Computed values

At the GGA-PBEsol level, the band of the symmetric Mo-Cl stretch of Cl bonded to Mo (one mode per cell) at the reacting site before the step O-MoCl4* + H2O → O-MoCl3(OH)* + HCl (earlier: MoCl5 binds at O-H and loses Cl as HCl) on (101)-oriented alpha-cristobalite SiO2 with 4.9 Q3 Si-OH surface sites per nm² (1.6 nm² cell) (remark: such values missed their lab check in r2SCAN+rVV10; less sure, as it couples to atoms that were held) shows a harmonic frequency ω of 403 cm^-1. At the rev-vdW-DF2 level, the band of the skeletal bend at N bonded to two C and Hf (mixed with the motion of the slab's own bonds; skeletal bend at Hf bonded to three N and two Si; 2 modes per cell) at the reacting site after the step Hf(NEtMe)4 → Hf(NEtMe)3* + NEtMe* on bare buckled-dimer Si(100)-p(2×2) surface (1.2 nm² cell) (remark: the product may have lower forms) shows an intensity-weighted centroid of the harmonic frequencies of 396 cm^-1.